* Ru(0001) (clean surface), tricarbonyl(trimethylenemethane)ruthenium adsorbed on a full inhibitor layer of 1,3-dimethylimidazol-2-ylidene (bound by IMe → C5H7N2* + ½ H2; 3.8 per nm²), less one molecule per cell,, simulation cell cross-section 1.57 nm²: transition-state theory on optB88-vdW//r²SCAN+rVV10 (remark: not checked against measurements; the adsorbed precursor has a lower state, perhaps behind a barrier; with estimated vibrations) Arrhenius activation energy E_a,des for desorption of the intact molecule, T = 250 °C 0.86 eV, log10 of the molecular desorption rate constant in s⁻¹ at 150 °C 7.3, log10 of the molecular desorption rate constant in s⁻¹ at 250 °C 9.2, log10 of the molecular desorption rate constant in s⁻¹ at 350 °C 10.6
* a-SiOCN (11 at.% H, Si40O40N18C10H14 supercell), reaction Si-C + H2 → Si-H + H-C of one molecule with one Si-C bond, at one 1.98 Å bond picked for a low product, with the attacked Si bonded to 3 O and 1 C, and the leaving C to 2 H and 2 Si at angles of 101°, 102° and 140° to the bond, with the molecule beside it, before it reacts: r²SCAN+rVV10 (remark: the glass is a bond-switching model) atoms-in-molecules (AIM) charge on the Si undergoing attack 3.09 e, Bader charge on the leaving C atom -1.31 e, atoms-in-molecules (AIM) net charge of the molecule's attacking hydrogen 0.01 e, AIM charge on the hydrogen atom being transferred -0.01 e
* gaseous Rh(PH3), name: (phosphine)rhodium: ωB97M-V//ωB97X-D3(BJ) (remark: a ground state's spin is unsure; more diffuse functions might bind the anion more) Rh 5s contribution to the orbital occupied by the extra electron at the optimized anion geometry 61 %, P 3s contribution to the orbital occupied by the extra electron at the optimized anion geometry 7 %, Rh 4d contribution to the orbital occupied by the extra electron at the optimized anion geometry 6 %, P 3p contribution to the orbital occupied by the extra electron at the optimized anion geometry 4 %, excess-electron MO fraction outside the free atoms' occupied AO shells (optimized anion) 22 %, root-mean-square (RMS) radius of the orbital occupied by the extra electron in the geometry-optimized anion 3.1 Å
* Hhfac adsorbed on Cu(111), Hhfac: hexafluoroacetylacetone (enol): r²SCAN+rVV10//rev-vdW-DF2 (remark: the same calculation in rev-vdW-DF2 missed its lab check) binding energy to the surface (negative if bound) -0.67 eV, formation energy ΔE_f with respect to gaseous H2O, CH4, HF and H2 9.89 eV
* pristine (001) facet of C54-type TiSi2, surface Ti atom (bonded to H and 8 Si, and to Si of the adsorbate; level with the adsorbate-free surface's top heavy atom) beside reacted SiH2I2 (split into SiH2 (on Si and Ti) and 2 × I (on Ti)), surface coverage 0.64 nm⁻²: r²SCAN+rVV10 (remark: the thin slab distorts; the surface is metastable, as it has a lower form; other products may be lower) Ti-H bond distance 1.94 Å, minimum Ti–Si bond length 2.57 Å, longest Ti–Si bond length 2.88 Å, Ti(surface)-Si(adsorbate) bond distance 2.66 Å
* clean Cu(111) vs. amorphous HfO2 with 6.7 OH/nm², initial uptake of tetrakis(tert-butoxo)hafnium after the inhibitor bis(dimethylamino)dimethylsilane (100 Pa; a full layer wherever it stays), gas-phase precursor at a pressure of 10 Pa: transition-state theory on r²SCAN+rVV10 (no better than guessing on published processes) (remark: this method missed its lab check on sticking probabilities; first steps on ideal surfaces, not a film's selectivity; one patch of a glass that a learned potential made; the limits are for a further step that takes 1 s or no time; this approach missed its lab check on selectivity; uptake on HfO2 is rough) lower estimate of log10 of the relative uptake rate, Cu(111) vs. HfO2, at T = 350 °C 9.8, upper bound of log_10(r_Cu(111)/r_HfO2), r = uptake rate, at 350 °C 13.5
* surface reaction SiF3I* → SiF2I* + F* on the Si-terminated IrSi(011) surface (axes b < a < c): harmonic transition-state theory on optB88-vdW//rev-vdW-DF2 (remark: the same calculation in rev-vdW-DF2 missed its lab check on barriers; the path may rise further; only an estimate, as no saddle converged; further bonds break past the saddle) 200 °C forward rate constant, log10(k/s⁻¹) 6.3, 300 °C forward rate constant, log10(k/s⁻¹) 7.4, 400 °C forward rate constant, log10(k/s⁻¹) 8.1, log10 of the reverse rate coefficient in s⁻¹ per surface site at 300 °C, for unit coverages of the reacting species -5.3, log10 of the reaction probability per incident gas molecule at 300 °C -4.7
* CBr2 + H channel of gas-phase CHBr2 dissociation: B2GP-PLYP-D3(BJ)//ωB97X-D3(BJ) (remark: not checked against measurements) D_0 3.74 eV
* amorphous SiO2 surface model with OH at 4.1 nm⁻² and a bound Mo(CO)5 species produced from Mo(CO)6 with loss of CO, reaction Mo(CO)5* + H2 → Mo(CO)5(H2) (which leaves the surface), at a gas pressure of 10 Pa, in a 1.45 nm² simulation cell: transition-state theory on optB88-vdW//r²SCAN+rVV10 (remark: not checked against measurements; one patch of a glass that a learned potential made; the slab has a lower form) log₁₀ of the net reaction rate per surface site (s⁻¹) at 150 °C, side reactions ignored -3.5, log₁₀ of the net reaction rate per surface site (s⁻¹) at 250 °C, side reactions ignored -1.1, log₁₀ of the net reaction rate per surface site (s⁻¹) at 350 °C, side reactions ignored 0.4, log₁₀ of the net reaction rate per surface site (s⁻¹) at 450 °C, side reactions ignored 1.2
* S + W system (two neutral atoms in free space), lowest state found, head-on (180° c.m. scattering), c.m. energies: scalar-relativistic CCSD(T) (remark: not checked against measurements; lacks spin-orbit coupling, which matters here) minimum approach distance at an energy of 3 eV 1.591 Å, minimum approach distance at an energy of 10 eV 1.476 Å, minimum approach distance at an energy of 30 eV 1.301 Å, minimum approach distance at an energy of 100 eV 1.048 Å, minimum approach distance at an energy of 300 eV 0.816 Å
* copper dialuminide (CuAl2) [I4/mcm], Va_Al: PBEsol + dilute-defect thermodynamics (remark: not checked against measurements) effective energy of formation of the defect at low temperature, stoichiometric crystal 1.36 eV
* CH3OH* on Si-terminated t-WSi2(112): r²SCAN+rVV10//rev-vdW-DF2 (remark: the same calculation in rev-vdW-DF2 missed its lab check) binding energy to the surface (negative if bound) -0.87 eV, reaction energy to form it from the gases CH4, H2O and H2 0.41 eV
* first intermediate in the aqueous cleavage of the Si-N bond of Si(NH2)3-N(CH3)SiH3 (a cluster model of SiCN) by HF with H3O⁺, 3 further explicit waters, etchant at 1 mol/L, its parts already together, associative path; at this point: adduct: B3LYP-D4/C-PCM d(Si–N) for the bond to the leaving group 1.726 Å, length of the new Si-F bond 1.649 Å, angle between the newly formed bond and the leaving-group bond 113 °
* the gas-phase reaction HfCl3(NMe2) → HfHCl3 + MeN=CH2: ωB97M-V//PBE0-D3(BJ) (remark: not checked against measurements) heat of reaction at 298 K (ΔH, negative if exothermic) 225.2 kJ mol⁻¹, Gibbs free energy of reaction at 298 K and 1 bar 177 kJ mol⁻¹, Gibbs free energy of reaction at 500 K and 1 bar 143 kJ mol⁻¹, Gibbs free energy of reaction at 700 K and 1 bar 108 kJ mol⁻¹
* gas-phase reaction VO(OtBu)3 → VO(OH)(OtBu)2 + Me2C=CH2: transition-state theory on ωB97M-V//PBE0-D3(BJ) (remark: not checked against measurements) lg(k∞/s⁻¹) at T = 200 °C -10.0, lg(k∞/s⁻¹) at T = 300 °C -5.7, lg(k∞/s⁻¹) at T = 400 °C -2.7
* substitutional Ga at the Ru site 2.1 Å below the Al/Ru-terminated RuAl(110) surface: r²SCAN+rVV10 on rescaled rev-vdW-DF2 geometries (remark: the same calculation in rev-vdW-DF2 missed its lab check on pure metals; the slab may have a lower magnetic state) ΔE_sub (Ga from GaH3(g) − 3/2 H2(g), Ru to Ru(s)) -1.44 eV, E_seg (vs. equivalent site 4.2 Å deep, negative when this site is preferred) -0.34 eV